Simulation summary

At the WC level, BaLi2Se2 (space group I4/mmm, #139) shows a heat of formation of -1.68 eV per atom.
According to SevenNet-l3i5 (machine-learned potential), PbBi2SnO6 (space group R3, #146) has a heat of formation of -1.27 eV per atom.
According to r²SCAN, GeSi5 (space group P31m) has a heat of formation of 0.02 eV per atom.
At the LDA level, Al3InN4 (space group Cmmm, #65) shows a heat of formation of -1.10 eV per atom.